First-principles data

Crystal & System & Theory & Remark & E(TS) − E(adsorbed state) [eV] \\
\hline
Br-terminated Si(100)-(2×1), one Br per dimer atom & etch step (*Si)2SiBr2 + Br(g) → (*Si)SiBr3 + *Si• (Br• breaking the Si-Si back bond; once the site has reacted with 1 Br2), 1.18 nm² cell & rev-vdW-DF2//r2SCAN+rVV10 & r2SCAN+rVV10 missed its lab check on barriers; a barrierless path may exist; a lower path may exist; includes the strain of a crowded layer; its electronic state is in doubt; one ligand starts as a bridge to another atom; other bonds change too; semilocal DFT tends to lower or remove radicals' barriers; the saddle covers only part of the step & 0.48 \\